hybrid DFT (HSE06) run on CaYPt4Sn2 [P-6m2, hexagonal] (remark: doubtful: it includes the strain energy of another functional's geometry) finished: enthalpy of formation = -1.03 eV/atom
SOGGA11 run on Sr5Cu3 [Fmmm, orthorhombic], neutral Cu vacancy defect (9-fold site), 32-atom cell finished: density of states N(E) averaged over approximately E_F ± 0.4 eV = 0.807 states/eV per atom
DFT (PBEsol) run on NiCu(001) surface [C2/m, monoclinic], 3.8 Å film finished: workfunction = 5.16 eV
DFT (PBEsol) run on Y8PtGe3Te4 [R-3m, rhombohedral], neutral Te vacancy defect (site 2 of 2), 32-atom cell finished: density of states N(E) averaged over approximately E_F ± 0.4 eV = 0.501 states/eV per atom
PET-OMat-S (machine-learned potential) run on SrZnGa2Sn(100) surface [Imm2, orthorhombic], 6.7 Å film finished: surface energy γ = 0.50 J/m²
DFT (r2SCAN) run on Pd2AsTe(010) surface [P2_1/c, monoclinic], 9.7 Å film finished: average nearest-neighbour interatomic distance = 2.516 Å, film thickness measured between the outermost atomic centers = 8.772 Å, shortest nearest-neighbor distance = 2.419 Å
DFT (PBEsol) run on Fe4PdPt4 [I4/mmm, tetragonal] finished: atomic volume = 13.6 Å³ per atom
DFT (PBEsol) run on In2PSb [I-42d], (110) surface, 4.4 Å film finished: electron affinity = 3.65 eV
hybrid DFT (HSE06) run on LaAuZnAs2(11-20) surface [P3m1, trigonal], 8.6 Å film (remark: doubtful: it includes the strain energy of another functional's geometry) finished: surface energy γ = 0.66 J/m²
DFT (r2SCAN) run on CaPtZnAl2(100) surface [I4mm, tetragonal], 12.4 Å film finished: surface energy γ = 1.24 J/m²
DFT (r2SCAN) run on HgZn2S2Te [Imm2] finished: atomic volume = 24.2 Å³ per atom
M11-L run on SrLaO4 [C2/m] finished: density of states N(E) averaged over approximately E_F ± 0.4 eV = 0.927 states/eV per atom
DFT (PBEsol) run on MnCu4In [P6_3mc, hexagonal], neutral antisite Cu on the Mn sublattice, 36-atom cell finished: density of states N(E) averaged over approximately E_F ± 0.4 eV = 0.374 states/eV per atom, spin polarization ratio near the Fermi energy = -3.31 %, total spin moment m_s of the cell = 19.97 μ_B, maximum local spin moment = 3.916 μ_B
DFT (PBEsol) run on WIr5Al4(101) surface [P4/mmm, tetragonal], 11.4 Å film finished: density of states N(E) averaged over approximately E_F ± 0.2 eV = 0.389 states/eV per atom
DFT (r2SCAN) run on pseudobrookite-type MgTi2O5, substitutional Cu impurity at the Mg site, 1 in 6 finished: total spin moment m_s of the cell = 1 μ_B, maximum local spin moment = 0.695 μ_B
DFT (PBEsol) run on Ga4Al3P3Sb4 [R3m, rhombohedral] finished: polycrystalline shear modulus in the Voigt-Reuss-Hill approximation = 33.70 GPa, Young's modulus (Voigt–Reuss–Hill average) = 85.55 GPa, elastic stiffness constant C11 = 108.9 GPa, elastic stiffness constant C12 = 40.84 GPa, elastic stiffness constant C13 = 32.27 GPa